DFT results

compound	space group	functional	result
C22H12N4	P-1, triclinic	r2SCAN+rVV10	effective mass of electrons at an angle of 20° to the normal of the ab plane 1.7 m0; electron mass 20° off the a-axis 7.6 m0
V2CaO4	Fddd, orthorhombic	r2SCAN+U	electron effective mass along b 3.1 m0; electron mass parallel to the a-axis 3.4 m0; me* along c 13 m0
C8H7Co2O6P	Cc, monoclinic	r2SCAN+rVV10	me* along c 18 m0
Hf3Sr4O10	I4/mmm, tetragonal	r2SCAN	mn* parallel to the (001) plane 0.36 m0; me* along c 24 m0
Rh2Na2GeSe6	C2/m, monoclinic	r2SCAN	electron effective mass along b 0.87 m0; effective electron mass at 13° to the [10−1] direction 1.0 m0; effective electron mass at 6° to the [101] direction 2.0 m0
LuHoCs2S4	P-3m1, trigonal	r2SCAN+rVV10	mn* parallel to the (001) plane 0.45 m0; me* along c 0.55 m0
CrSmS3	Pnma, orthorhombic	r2SCAN	electron effective mass along b 0.35 m0; electron mass parallel to the a-axis 0.57 m0; me* along c 0.82 m0
Cs4BaP6O18	P31c	r2SCAN	mn* parallel to the (001) plane 0.52 m0; me* along c 0.51 m0
HgBa2O2At2	C2/m, monoclinic	r2SCAN+rVV10	electron mass 8° off the a-axis 0.36 m0; effective mass of electrons at an angle of 8° to the normal of the ab plane 0.38 m0; electron effective mass along b 0.44 m0
rubidium iodate	Pmn21, orthorhombic	r2SCAN	me* along c 0.42 m0; electron mass parallel to the a-axis 0.47 m0; electron effective mass along b 1.2 m0
Y3O4Br	Cmcm	r2SCAN	electron mass parallel to the a-axis 0.36 m0; me* along c 0.54 m0; electron effective mass along b 0.70 m0
CrInF6	C2/m, monoclinic	r2SCAN+U+rVV10	effective electron mass at 2° to the [10−1] direction 0.98 m0; [101]-direction electron mass 2.4 m0; electron effective mass along b 32 m0
ordered Ca3BiAs0.5P0.5	P21/c, monoclinic	r2SCAN+rVV10	electron effective mass along b 0.20 m0; electron mass parallel to the a-axis 0.26 m0; out-of-plane (⊥ ab) electron effective mass m* 0.35 m0
C10H8ClN3O4	P21, monoclinic	r2SCAN+rVV10	electron effective mass along b 3.6 m0; electron mass parallel to the a-axis 8.0 m0
SnCrLaSrO6	Pc, monoclinic	r2SCAN+U	electron effective mass along b 0.91 m0; out-of-plane (⊥ ab) electron effective mass m* 0.96 m0; electron mass parallel to the a-axis 1.0 m0
Nb2Br8Cl	P-1, triclinic	r2SCAN+rVV10	effective electron mass at 4° to the [1−11] direction 0.70 m0; [1−1−1]-direction electron mass 4.1 m0
Cs2LaBiS4	P2/m	r2SCAN+rVV10	electron effective mass along b 0.20 m0; effective electron mass at 16° to the [101] direction 0.71 m0; effective electron mass at 8° to the [10−1] direction 1.7 m0
SiBCNH3Cl5	P21/m, monoclinic	r2SCAN+rVV10	electron effective mass at 7° from the normal to the bc plane 2.5 m0; electron effective mass along b 3.0 m0; effective mass of electrons at an angle of 7° to the crystallographic c axis 10 m0
TiPdSr2O6	P21/c, monoclinic	r2SCAN	out-of-plane (⊥ ab) electron effective mass m* 0.31 m0; electron mass parallel to the a-axis 0.51 m0; electron effective mass along b 0.52 m0
lanthanum dititanate	C2/m, monoclinic	r2SCAN	effective electron mass at 19° to the [10−1] direction 2.6 m0; effective electron mass at 2° to the [101] direction 3.8 m0; electron effective mass along b 10 m0
Cr5LiSe8	Cm, monoclinic	r2SCAN	effective electron mass at 23° to the [101] direction 1.2 m0; electron effective mass along b 1.5 m0; effective electron mass at 16° to the [10−1] direction 5.2 m0
NpBa2Rb3O6	C2/m, monoclinic	r2SCAN	electron mass 3° off the a-axis 5.7 m0; electron effective mass along b 15 m0; effective mass of electrons at an angle of 3° to the normal of the ab plane 23 m0
CoNaF6	R-3m, rhombohedral	r2SCAN+U	mn* parallel to the (001) plane 27 m0; me* along c 20 m0
V2AcRb3O8	P-3m1, trigonal	r2SCAN	mn* parallel to the (001) plane 1.6 m0; me* along c 3.0 m0